DFT results

Ho-doped polar orthorhombic HfO₂ (Pca2₁) with Ho on 12.5% of cation sites and charge-compensating vacancies on 3.12% of O sites, 0 GPa, Hf₂₈Ho₄O₆₂ quasirandom supercell, single configuration / DFT (PBEsol) (remark: not checked against measurements) / Hill-averaged bulk modulus 203 GPa / Hill-averaged shear modulus 87 GPa
amorphous indium gallium zinc oxide with an atomic ratio of In:Ga:Zn = 1:3:2, O atom (neighbours Ga at 1.82 Å (which has 4 O), Zn at 1.91 Å (4 O), Zn at 1.94 Å (4 O); 2.64 Å from the defect) at interstitial H (charge -1; as H on metal; nearest metals Zn at 1.6 Å, Ga at 1.9 Å, Ga at 2.7 Å, Zn at 2.7 Å and Zn at 3.6 Å) / r2SCAN meta-GGA (remark: such values missed their lab check; a learned potential made the glass; usually not the lowest form at this charge) / ¹⁷O quadrupolar coupling constant C_Q 5.08 MHz / EFG asymmetry parameter η 0.81
SiO₂/Si(001) interface at a compressive biaxial strain of 1.5%, O atom (bonded to 2 Si at 1.60 to 1.62 Å with an angle of 146°; 3.3 Å from the defect's centre; 4.3 Å into the amorphous SiO2 from the other interface) at interstitial H (charge -1; 5.1 Å into the amorphous SiO2 from the interface) in a stack / r2SCAN ΔSCF on HSE06 geometries (remark: atoms' shifts narrowly missed their lab check; one small model of the interface) / EB − ⟨EB⟩ for O 1s (average taken inside the amorphous SiO₂ without the defect) -1.12 eV
Si₃N₄/Si(111), Si atom (bonded to 3 N at 1.65 to 1.67 Å; 2.2 Å from the defect's centre; 2.7 Å into the amorphous Si3N4 from the interface) at an N vacancy (charge +1; 2.2 Å into the amorphous Si3N4 from the interface) in a stack / HSE06 ΔSCF (remark: atoms' shifts narrowly missed their lab check; one small model of the interface; the frozen core made Si's shifts 12% too large in test molecules; includes this model's interface dipole) / ΔEB(Si 2p) referenced to the mean EB inside the Si without the defect 3.56 eV
4H-SiC [P63mc], Be on Si's site next to Mg on Si's site, on the quasi-cubic site of Si and the quasi-cubic site of Si, net spin 0 μB at charge -2 and 1 μB at charge -3, in a metastable form at charge -3 / r2SCAN meta-GGA (remark: the spin is unsure; the pair isn't bound at some charges) / configuration-coordinate difference ΔQ between the q = -2 and q = -3 equilibrium geometries 0.75 amu^½ Å / maximum ionic displacement between the -2 and -3 charge states 0.13 angstrom
low quartz (SiO₂), lithium interstitial paired with a zirconium-on-silicon substitution, charge 0, spin 1/2, about C2 symmetry, nucleus: Zr with 4 O at 1.95 to 2.08 Å, part of the defect and with the most spin / PBEsol on HSE06 geometries / net unpaired spin inside the atomic Voronoi polyhedron 0.590 electrons
amorphous indium gallium zinc oxide with an atomic ratio of In:Ga:Zn = 1:2:1, Ga atom (bonded to 4 O; 2.97 Å from the defect) at an O vacancy holding two H (charge +2; as one H on metal and a hydroxyl; the missing O was bonded to 1 In, 1 Ga and 1 Zn; nearest metals Zn at 1.9 Å, Ga at 2.1 Å, In at 2.9 Å, Ga at 3.3 Å and Ga at 3.3 Å) / r2SCAN meta-GGA (remark: such values missed their lab check; a learned potential made the glass) / C_Q (e²qQ/h) of ⁷¹Ga 10.8 MHz / EFG asymmetry parameter η 0.76
reaction Al(hfac)I2* → Al(hfac)I* + I* on Al/Cu-terminated η2-CuAl(001) (axes b < c < a), hfac: hexafluoroacetylacetonate / harmonic transition-state theory on optB88-vdW//rev-vdW-DF2 (remark: the same calculation in rev-vdW-DF2 missed its lab check on barriers) / log10 of the forward rate coefficient in s⁻¹ at 200 °C 12.0 / log10 of the forward rate coefficient in s⁻¹ at 300 °C 12.1 / log10 of the forward rate coefficient in s⁻¹ at 400 °C 12.1 / lg(k_rev/s⁻¹) at 300 °C, site-normalised, unit coverages 4.5 / base-10 logarithm of the reactive sticking coefficient at 300 °C 0.0
zincite (ZnO), gallium-on-zinc substitution paired with a silver-on-zinc substitution, charge +1, spin 1/2, about C1 symmetry, nucleus: O with 3 Zn at 1.97 to 1.99 Å and 1 Ag at 2.15 Å, 2.15 Å from the atom with the most spin / DD-PBE0 on HSE06 geometries / ¹⁷O hyperfine coupling (Axx + Ayy + Azz)/3 -49.7 MHz / ¹⁷O dipolar hyperfine coupling T (A∥ = a_iso + 2T) -35.9 MHz / ¹⁷O quadrupolar coupling constant CQ -3.61 MHz / net unpaired spin inside the atomic Voronoi polyhedron 0.215 electrons
wurtzite ZnO with 8.33% Na on the cation sublattice compensated by V_O on 4.17% of O sites, zero stress, one Zn₄₄Na₄O₄₆ special quasirandom structure (SQS), single-domain / r2SCAN+rVV10 (remark: not checked against measurements) / piezoelectric constant e33 1.21 C/m2 / piezoelectric constant e31 -0.57 C/m2 / piezoelectric constant e15 -0.48 C/m2 / e31,f piezoelectric coefficient of a substrate-clamped film -1.20 C/m2
amorphous In-Ga-Zn oxide (In:Ga:Zn = 1:3:6), O atom (bonded to 2 Ga and 2 Zn; 2.98 Å from the defect) at an O vacancy holding one H (charge +1; as H on metal; the missing O was bonded to 2 Ga and 2 Zn; nearest metals Zn at 1.8 Å, Ga at 1.9 Å, Ga at 2.4 Å, Zn at 2.4 Å and Ga at 3.5 Å) / r2SCAN meta-GGA (remark: such values missed their lab check; a learned potential made the glass) / ¹⁷O quadrupolar coupling constant C_Q -2.00 MHz / EFG asymmetry parameter η 0.53
H transfer to the surface (SiH₂I₂* → SiHI₂* + H*) on the Si-terminated CoSi₂(111) slab with a preadsorbed Co layer of 5.4 atoms nm⁻², 1.12 nm² of surface per periodic cell / RPBE//rev-vdW-DF2 (remark: an adsorbed state may be short-lived; it may split as it lands; no saddle was found on the path; the top lies below the separated reactants or products) / barrier along the proposed path, relative to the adsorbed reactant -0.05 eV
reaction Ru(EtCp)(dmpd)* → Ru(EtCp)* + dmpd* on Ru(10-15) precovered with 11.8 H per nm², 1.69 nm² cell, dmpd: 2,4-dimethylpentadienyl / optB88-vdW//rev-vdW-DF2 (remark: the same calculation in rev-vdW-DF2 missed its lab check on clean surfaces' barriers; the clean surface was searched harder than the layer) / coverage-induced shift of the transition-state energy from its clean-surface value, both relative to the gas phase 1.73 eV
second intermediate in the aqueous cleavage of the Ge-Ge bond of Ge(GeH3)(OH)2-GeH3 (a cluster model of germanium) by F⁻, no further explicit waters, etchant at 1 mol/L, associative path; at this point: with the bond broken and a new group on the center / B3LYP-D4/C-PCM / Ge-Ge bond distance (bond to the leaving group) 4.154 angstrom / germanium–fluorine distance in the new bond 1.807 angstrom / ∠(new bond, bond to LG) 104 deg
slab model of the orthorhombic Pca21 HfO₂ (101) surface (free-standing, 8 cation layers), 36 Å² surface cell with 1 N on the positive face and 1 F on the negative, each in place of one O, polar along [001] / LDA on r2SCAN+rVV10 geometries (remark: not checked against measurements; the bare film is only metastable) / energy change from the bare film (per pair of charges put on the faces, taking up HF and NH3 and giving off H2O, negative if favorable) -0.334 eV
reaction Ni(CH2CHCH2)(Cp)* → Ni(CH2CHCH2)* + (Cp)* on Al/Ni-terminated NiAl(110) precovered with 2.1 CH3CH(CH2)CH3 per nm², 0.94 nm² of surface per periodic cell / r2SCAN+rVV10//rev-vdW-DF2 (remark: the same calculation in rev-vdW-DF2 missed its lab check on clean surfaces' barriers; DFT didn't follow the whole path) / activation energy from the adsorbed reactant 0.93 eV / TS energy vs. gas-phase reactant 0.09 eV
ScF3(100) at its fivefold site, reaction Sc* + THF(g) → Sc(THF)* at a top Sc atom (originally bonded to 5 F), 1.62 nm² cell / RPBE//r2SCAN+rVV10 (remark: not checked against measurements; includes a rearrangement of the surface) / ΔE_uptake of the ligand -0.82 eV
zinc-blende GaP [F-43m], Ga on P's site, net spin 2 μB at charge 0 and 1 μB at charge -1 / HSE06 hybrid DFT (remark: the spin is unsure) / (0/1−) defect level above the top of the valence band 0.86 eV / (0/1−) defect level below the bottom of the conduction band 1.40 eV
Si• dangling bond, back-bonded to O, O and Ge, near the SiO₂/Ge(001) interface, 1.1 Å into the amorphous SiO2 from interface 2, total charge 0, reaction: Si• + NH3 → Si-NH2 + H / LC-ωPBE (remark: one path at one site in one model; the bonds that change differ from those named; the released atom ends up bonded, not free; an end point may not be fully relaxed; more than one step, with one saddle converged; not checked against measurements) / transition-state energy, ETS, with the bare neutral dangling bond and NH₃ in the gas phase as the energy zero 0.50 eV
regular O atom near the interface of SiO2 on Si0.5Ge0.5(001) strained to Si, 0.5 Å into the amorphous SiO2 from interface 2, total charge +1, reaction: H in a bond of the channel → H on the interface's O / r2SCAN + harmonic transition-state theory (remark: one path at one site in one model; more than one step, with one saddle converged; only H's modes are counted; no tunnelling; not checked against measurements) / forward kinetic isotope effect, kH/kD, at 125 °C 2.4 / forward kinetic isotope effect, kH/kD, at 400 °C 1.8 / reverse-rate isotope ratio, H over D, at T = 125 °C 5.1 / reverse-rate isotope ratio, H over D, at T = 400 °C 2.6
α-Al₂O₃, hydrogen interstitial paired with a zirconium-on-aluminum substitution, charge +1, spin 1/2, about C1 symmetry, nucleus: Zr with 1 H at 1.93 Å and 6 O at 1.99 to 2.14 Å, part of the defect, 1.93 Å from the atom with the most spin / PBEsol on HSE06 geometries (remark: this charge is never the stable one) / quadrupolar coupling constant of ⁹¹Zr -3.41 MHz / net unpaired spin inside the atomic Voronoi polyhedron 0.124 electrons
the reaction AlH(CH3)2* → Al(CH3)2* + H* on Al/Ir-terminated IrAl(110) precovered with 7.8 Cl per nm², 1.02 nm² cell / rev-vdW-DF2 (remark: this method missed its lab check on clean surfaces' barriers; an adsorbed state may be short-lived; it may split as it lands; the saddle has no imaginary mode on a rigid slab; the layer rearranges into a higher form than its reference, and a lower one may exist; the saddle is mainly another motion than the bond's breaking) / activation energy from the adsorbed reactant 0.01 eV
V₂N [P3̄1m, No. 162], Sn solute, Δμi ≤ 0 and vacancy E_f ≥ 0 as the only bounds on the rich limits, no limits from other compounds / RPBE on r2SCAN geometries (remark: the same calculation in r2SCAN missed its lab check; this route is in doubt) / equilibrium activation energy Q for diffusion via V vacancies in the V-rich limit, measured from its lowest-energy site 4.60 eV / equilibrium activation energy for diffusion by the V vacancy mechanism, relative to its most stable site (N-rich limit) 3.33 eV
SiHI₂–H bond-breaking step SiH₂I₂* → SiHI₂* + H* on Si-terminated Mo₃Si(110) with 3.7 N(CH₃)₂ nm⁻² preadsorbed, 1.35 nm² of surface per periodic cell / harmonic transition-state theory on rev-vdW-DF2 (remark: this method missed its lab check on clean surfaces' barriers; the layer rearranges into a higher form than its reference, and a lower one may exist; the search may have missed a lower arrangement of the layer) / log10 of the forward rate coefficient in s⁻¹ at 200 °C 10.3 / log10 of the forward rate coefficient in s⁻¹ at 300 °C 10.8 / log10 of the forward rate coefficient in s⁻¹ at 400 °C 11.2 / lg(k_rev/s⁻¹) at 300 °C, site-normalised, unit coverages 10.3
CO adsorbed on Co(0001) bearing a monolayer H overlayer in fcc hollows, not dissociated, surface concentration 1.19E14 cm-2 / r2SCAN+rVV10 (remark: not checked against measurements) / binding energy to the surface (negative if bound) -0.64 eV
the gas-phase dissociative ionization e⁻ + SiMe3(SMe) → SiMe3 + SMe⁺ (rearranged) + 2 e⁻ / B2GP-PLYP-D3(BJ)//ωB97X-D3(BJ) (remark: not checked against measurements) / thermochemical threshold at 0 K 11.71 eV
wurtzite GaN [P63mc], As on N's site next to As on N's site, net spin 1 μB at charge +1 and 0 μB at charge 0 / HISS + one-dimensional multiphonon theory with HSE06 coupling (remark: such values missed their lab check badly, and real capture can be far faster) / hole capture cross section by direct multiphonon emission at 300 K for the defect in charge state 0 3.1e-18 cm²
a-Ga-Zn-O (cation ratio Ga:Zn = 1:1), O atom (bonded to 1 Ga and 2 Zn; 3.44 Å from the defect) at an O vacancy (charge +2; the missing O was bonded to 2 Ga and 1 Zn; nearest metals Zn at 2.5 Å, Ga at 2.9 Å, Ga at 2.9 Å, Zn at 2.9 Å and Ga at 3.1 Å) / r2SCAN meta-GGA (remark: not checked against measurements; a learned potential made the glass; includes a lasting rearrangement of the glass; without the cell's charged background, about 0.2 eV higher per unit of positive charge; with the core hole its sign may differ) / initial-state O 1s core-level shift (CLS) from the mean O binding energy in the defect-free film -0.69 eV / O 1s BE shift (initial state only, same atom, defective minus pristine) 0.05 eV
first transition state for H₂O₂ with an intact O-O bond cleaving the Si-O linkage of SiF₃-OSiH₃, a SiO₂ cluster model, in aqueous solution, 3 further explicit waters, etchant at 1 mol/L, associative path; at this point: Si-O forms / ωB97M-V/SMD//B3LYP-D4 / Wiberg bond order between the central Si and the leaving O 0.77 / net atomic charge of the silicon centre from intrinsic atomic orbitals 2.07 e / IAO-derived partial atomic charge on the O being displaced -1.02 e / Wiberg bond index (WBI) for the incipient Si–O bond 0.23
bare Ir(111), band of the C-C stretch of CH bonded to two C and Ir (mixed with the bend of CH bonded to two C and Ir; the higher in wavenumber of 2 such; one mode per cell) at the reacting site before the step C5H5* + H* → CpH (earlier: CpH dissociates at a bond to H), 1.0 nm² cell / r2SCAN+rVV10 / mean bond distance of the stretching bonds 1.456 angstrom / Cartesian force constant of the bonded pair projected onto the bond axis 24.0 eV/Å² / relative contribution of the named vibration to the band 55 %
AlN [P6₃mc, No. 186], ordered alloy with B substituting for 1 of 8 Al atoms, WZ structure, P3m1 Al₇BN₈ cell, charge state q = 0, tension ∥ [0001], other σij = 0 / r2SCAN meta-GGA (remark: the structure may change to another form before the highest stress) / energy relative to the unstrained structure at 11.6% tensile strain 118.3 meV/atom / energy relative to the unstrained structure at 12.8% tensile strain 136.3 meV/atom / energy relative to the unstrained structure at 13.4% tensile strain 145.7 meV/atom / energy relative to the unstrained structure at 13.8% tensile strain 150.5 meV/atom / energy relative to the unstrained structure at 14.1% tensile strain 156.0 meV/atom
the gas-phase ligand exchange TiF4 + SnCl4 → TiClF3 + SnCl3F / PBE0-D3(BJ)//ωB97X-D3(BJ) (remark: not checked against measurements) / molar reaction enthalpy ΔrH at T = 298 K 60.3 kJ/mol